Computed values

ωB97X-D3(BJ) predicts that the transition state of the gas-phase protolysis Rh(MeCp)(chd) + CH3OH → Rh(CH3O)(chd) + MeCpH (singlet path; MeCpH: 1-methylcyclopentadiene, chd: 1,3-cyclohexadiene) has a breaking Rh–C bond length of 2.34 Å, a Rh–C Mayer BO (bond being broken) of 0.79, a breaking H–O bond length of 1.28 Å, a H–O Mayer BO (bond being broken) of 0.34, a forming Rh–O bond length of 2.03 Å and a Mayer bond order between the bond-forming Rh and O atoms of 0.36.

ωB97X-D3(BJ) gives the gas-phase ligand exchange Rh(CH2CHCH2)3 + Al(N(CH3)2)3 → Rh(CH2CHCH2)2(N(CH3)2) + Al(CH2CHCH2)(N(CH3)2)2 a bond length r(Rh–C) (reactant 1, reacting bond) of 2.13 Å, a Mayer bond index for the Rh-C bond that reacts in the first reactant of 1.77, a q_Hirshfeld(Rh) in the first reactant of 0.39 e, a reacting Al-N bond distance in reactant 2 of 1.78 Å, a Mayer's bond order for the reacting aluminum-nitrogen bond in the second-listed reactant of 1.11 and a q_Hirshfeld(Al) in reactant 2 of 0.58 e.